DFT results

formula & symmetry & functional & remark & result \\
\hline
AlLu$_{3}$O & Pm$\bar{3}$m & DFT-HSE06 & - & average volume per atom 19.5 Å³/atom \\
TiSn$_{2}$O$_{4}$ & P$\bar{3}$m1 & DFT-PBEsol & - & lowest ω$_{opt}$(Γ) (< 0 if imaginary) -179.5 1/cm; mean electronic dielectric constant ε$_{∞}$ 6.384; directionally averaged long-wavelength refractive index 2.527; n$_{e}$ − n$_{o}$ 0.171 \\
TiAgKF$_{6}$ & P312 & DFT (LDA) & doubtful: it includes the strain energy of another functional's geometry & formation energy -2.92 eV atom⁻¹ \\
ZrTiS4 & Imma & SCAN & doubtful: it includes the strain energy of another functional's geometry & enthalpy of mixing ΔH$_{mix}$ from the Fd$\bar{3}$m end members TiS$_{2}$ and ZrS$_{2}$ 14.44 meV atom⁻¹ \\